When an ordered monolayer of the aminosilane C11H19NSi (O-H* + R-SiMe2(NMe2) → O-SiMe2R* + HNMe2, R = benzyl) on OH/NH-terminated β-Si$_{3}$N$_{4}$(0001) (6.0 and 6.0 nm⁻², respectively) (coverage 2 molecules nm⁻², 1 per surface cell) is calculated with rev-vdW-DF2 (remark: this kind of calculation missed its lab check; such tilts were far too large), the tail-group tilt (from surface normal) is 29 degrees.